## MgZnTe2 in R3m
r2SCAN+rVV10 results
first moment of the normalized magnesium partial phonon density of states: 241 1/cm
first moment of the normalized zinc partial phonon density of states: 129 1/cm
first moment of the normalized tellurium partial phonon density of states: 104 1/cm

## Sn3(PO4)F3 in R3, holes
HSE06+SOC results
Seebeck coefficient α for a doping density of 1e+18/cm³ at 300 K: 755 μV/K
Seebeck coefficient α for a doping density of 1e+19/cm³ at 300 K: 556 μV/K
Seebeck coefficient α for a doping density of 1e+20/cm³ at 300 K: 358 μV/K
Seebeck coefficient α for a doping density of 1e+21/cm³ at 300 K: 164 μV/K

## CaTiTeO6 in P-31c
DFT-r2SCAN results
root-mean-square displacement of oxygen along the c axis at 298 K: 0.088 Å
root mean square atomic displacement (O, ⊥ c, 298 K): 0.083 Å

## monoclinic Ta2NiSe7 in C2/m
r2SCAN+SOC results
remark: The undoped crystal's own electrons and holes change the coefficient by 10 μV/K or more up to 10²⁰ per cm³ at 300 K, up to 10²¹ at 600 K and up to 10²¹ at 900 K, and the second set's often at heavier doping and lower temperature too. Those values, of which some even have their sign reversed, hang on the overlap, and on giving electrons and holes the same relaxation time. r2SCAN can close a real gap. HSE06 gives these bands no gap
undoped electrical conductivity over relaxation time at 300 K: 19 ×10¹⁸ per Ω m s
undoped electrical conductivity over relaxation time at 600 K: 20 ×10¹⁸ per Ω m s
undoped electrical conductivity over relaxation time at 900 K: 22 ×10¹⁸ per Ω m s